| formula | space group | functional | result |
|---|---|---|---|
| intermetallic Zr₆BeGa₃ | Amm2, No. 38 | r²SCAN | enthalpy of formation -0.46 eV atom⁻¹ |
| zirconium nitride fluoride | P2₁/c, No. 14 | r2SCANh | total magnetic moment per atom 0.00 Bohr magnetons per atom |